We ran r2SCAN+rVV10//rev-vdW-DF2 on CNC(CH3)(O)NC(a) → CNC(CH3)NC(a) + O(a) on the Ni(111) facet (remark: the same calculation in rev-vdW-DF2 missed its lab check) and found that its activation energy (E$_a$) relative to the adsorbed reactant state is 0.14 eV.

When a Ga atom (bonded to 4 O at 1.82 to 1.90 Å) in amorphous In-Ga-Zn-O (In:Ga:Zn = 4:2:3) (pristine structure from quench run 4) is calculated with r2SCAN with semicore states (remark: such values missed their lab check; a learned potential made the glass), the ⁷¹Ga C_Q is 18.6 MHz.

When a vacancy of oxygen at the 180-degree domain wall on (100) in polar orthorhombic (Pca21) Hf$_{0.5}$Zr$_{0.5}$O$_2$ (tetragonal distortion pattern retained, polar layers in registry, alternating cation planes along [001], q = +2, defect at fractional coordinates (0.25, 0.25, 0.25) of the nonpolar parent, 4-coordinate O site, 51 Å² of wall per defect) is calculated with r2SCAN on r2SCAN+rVV10 geometries (remark: not checked against measurements; the periodic cell distorts the wall's potential step; the wall slides freely from some places; the fixed cell favours places midway through a step; uncorrected for its images' field, which can attract the wall), the binding energy between defect and domain wall, E$_b$ > 0 for attraction is 0.534 eV.

We ran scalar-relativistic r2SCAN on an isolated pair of neutral Cu and I atoms (lowest electronic state found, spin-unrestricted) and found that its ⟨S²⟩ value at R = 0.7 Å is 0.55, its ⟨S²⟩ value at R = 0.8 Å is 0.00, its ⟨S²⟩ value at R = 0.9 Å is 0.00, its ⟨S²⟩ value at R = 1 Å is 0.00, its ⟨S²⟩ value at R = 1.1 Å is 0.00 and its ⟨S²⟩ value at R = 1.2 Å is 0.00.